Simulation summary

cubic Cr3B7O13Br / r²SCAN+U / formation energy per atom -2.46 eV per atom
K4NiBr6 (space group R-3c) / r²SCAN+U+rVV10 / formation energy per atom -1.61 eV per atom
AuCr(SO4)2 (space group C2/m) / r²SCAN+U / formation energy per atom -1.46 eV per atom
ordered SrPt2Ge1.5Si0.5 (space group P-4m2) / r2SCAN / formation energy per atom -0.87 eV per atom
Ba2LaFeO6 (space group Fm-3m) / r²SCAN+U / formation energy per atom -2.64 eV per atom
Cu3NpCl8 (space group P-1) / r²SCAN+rVV10 / formation energy per atom -1.30 eV per atom
TaGaAl (space group Cmcm) / r2SCAN / formation energy per atom -0.28 eV per atom
Ti6Os7Al16 (space group Fm-3m) / r2SCAN / formation energy per atom -0.52 eV per atom
BaAuZn2Ga (space group I4mm) / r2SCAN / formation energy per atom -0.46 eV per atom
MgCu2Ga3 (space group Immm) / r2SCAN / formation energy per atom -0.11 eV per atom
CaNpRh5P2 (space group P4/mmm) / r2SCAN / formation energy per atom -0.96 eV per atom
C6H10O5 (space group P2_1) / r²SCAN+rVV10 / formation energy per atom -0.56 eV per atom